DFT results

An O atom (neighbours Ga at 1.93 Å (which has 4 O), In at 2.10 Å (5 O), Zn at 2.23 Å (4 O), In at 2.28 Å (5 O)) in amorphous InGaZnO<sub>4</sub> with a low mass density of 5.24 g cm⁻³ (melt-quench model no. 4, without defects, 1 eV smearing, energy calibration from the experimental ZnO peak position) was studied in r2SCAN with half a core hole (remark: not checked against measurements; a learned potential made the glass), where its peak cross-section of the O K-edge absorption (1st of 4 peaks) equals 1.24 Mb, its peak cross-section of the O K-edge absorption (2nd of 4 peaks) equals 0.96 Mb, its peak cross-section of the O K-edge absorption (3rd of 4 peaks) equals 0.72 Mb and its peak cross-section of the O K-edge absorption (4th of 4 peaks) equals 0.70 Mb.